{"formula": "monoclinic HfO2", "case": "S–Lu defect pair (SO–LuHf), charge +3, on the O site with 3 Hf at 2.04 to 2.14 Å, atom: Lu with 6 O at 2.08 to 2.33 Å and 1 S at 2.79 Å, part of the defect", "xc": "PBEsol ΔSCF on r²SCAN geometries", "remark": "such values missed their lab check, which had only other elements", "ΔEB(Lu 4d) relative to Lu_Hf (q = -1) [eV]": 1.42}